Computed values

An Au atom occupying a Ru lattice site (site 2 of 6) in trigonal Ru2IrCo in P3m1 (with 5.56% gold) was studied in DFT-PBE, where its density of states within about 0.4 eV of the Fermi level equals 1.076 states/eV per atom, its spin polarisation near the Fermi level equals -4.33 %, its net spin moment of the cell equals 14.45 μB and its largest spin moment on one atom equals 1.774 μB.

Within DFT-PBE, a Na atom occupying a K lattice site in cubic K2TaNbO6 in Fm-3m (1-in-6 replacement) is found to have a substitution energy of 0.14 eV.

A nanosheet of trigonal In2SeS in P-3m1 (layer count 1) was studied in PBE+D3(BJ), where its cleavage energy equals 0.30 J/m2.

Li substituting for Zn in InGaZnO4 in R3m (1 in 4) was studied in DFT-PBEsol, where its net spin moment of the cell equals 0.999 μB and its largest spin moment on one atom equals 0.144 μB.

Within HSEsol, Sn substituting for In (next to 1 In and 3 Se) in In2TeSe in P63mc (1 in 16) is found to have a computed gap between filled and empty levels of 0.000 eV.

Within DFT-r2SCAN, a (11-20)-oriented rhombohedral RbAsF6 surface in R-3 (3.8 Å slab) is found to have an electron affinity of 2.94 eV.

Within HSE06@PBE, a (11-20)-oriented rhombohedral BaSrO2 surface in R-3m (3.8 Å slab) is found to have an ionization energy of 4.35 eV.

rhombohedral Hf3Zr3N8 in R-3m was studied in DFT-PBEsol, where its formation energy equals -1.74 eV/atom.